Computed values

YNiGa (Pnma, No. 62) by HSE06 hybrid DFT => density of states within about 0.4 eV of the Fermi level 0.505 states/eV per atom
Ca₅Bi₃O₁₂ (P6̄2m, No. 189), neutral Bi vacancy (VBi), supercell of 40 atoms by mBEEF => density of states within about 0.4 eV of the Fermi level 0.255 states/eV per atom
orthorhombic PtSi, Zr replacing Pt (ZrPt), Zr doping level: 12.5% by r²SCAN+SOC => density of states within about 0.4 eV of the Fermi level 0.358 states/eV per atom
SrZn5 (P6/mmm), Cu substituting for Zn (6-fold site), 1 in 30 by DFT (PBEsol) => density of states within about 0.4 eV of the Fermi level 0.393 states/eV per atom
BaAgO₂ (Cmmm, No. 65) by vdW-DF => density of states within about 0.4 eV of the Fermi level 0.374 states/eV per atom
Mg₄Ta₃TiN₈ (R3̄m, No. 166), neutral Mg vacancy (VMg) (site 2 of 2), supercell of 32 atoms by DFT (PBEsol) => density of states within about 0.4 eV of the Fermi level 0.251 states/eV per atom
ordered Ti₅Ge₁.₅Si₁.₅ (Amm2, No. 38) by HSE06 hybrid DFT => density of states within about 0.4 eV of the Fermi level 0.422 states/eV per atom
Ca3Ir4Ge4 (I-43m), neutral B interstitial, 33-atom cell by r²SCAN+SOC => density of states within about 0.4 eV of the Fermi level 0.321 states/eV per atom
Pt2Ni3CuAl6 (Cm), Ag substituting for Pt (next to 8 Al, 1 Cu, 4 Ni and 1 Pt), 1 in 6 by HSE06 hybrid DFT => density of states within about 0.4 eV of the Fermi level 0.208 states/eV per atom
SrAg6Sn2 (P4/mmm), Pb substituting for Ag (14-fold site), 1 in 24 by r2SCAN meta-GGA => density of states within about 0.4 eV of the Fermi level 0.282 states/eV per atom
Mg₁₁YCu (C2/m, No. 12), Li replacing Mg (LiMg) (next to 1 Cu, 9 Mg and 2 Y), Li doping level: 4.55% by r²SCAN+D3(BJ)-ATM => density of states within about 0.4 eV of the Fermi level 0.418 states/eV per atom
BaZn₃Ga₄ (P4/mmm, No. 123), Pb replacing Ga (PbGa), on 1 of 16 sublattice sites by DFT (PBEsol) => density of states within about 0.4 eV of the Fermi level 0.360 states/eV per atom
Co₄NiPtAl₆ (C2/m, No. 12) by r²SCAN+rVV10 => density of states within about 0.4 eV of the Fermi level 0.319 states/eV per atom, spin polarisation near the Fermi level 35.69 %, largest spin moment on one atom 0.838 μB
MgPtPdAu (Pmmm), Cd substituting for Mg, 1 in 8 by HSE06 hybrid DFT => density of states within about 0.4 eV of the Fermi level 0.370 states/eV per atom
CrPd₅P (P4/mmm, No. 123), Se replacing P (SeP), on 1 of 4 sublattice sites by WC => density of states within about 0.4 eV of the Fermi level 0.719 states/eV per atom, spin polarisation near the Fermi level 68.56 %, net spin moment of the cell 14.33 μB, largest spin moment on one atom 3.440 μB
Be₁₂Pd (I4/mmm, No. 139), Ag replacing Pd (AgPd), on 1 of 4 sublattice sites by HSE06 hybrid DFT => density of states within about 0.4 eV of the Fermi level 0.146 states/eV per atom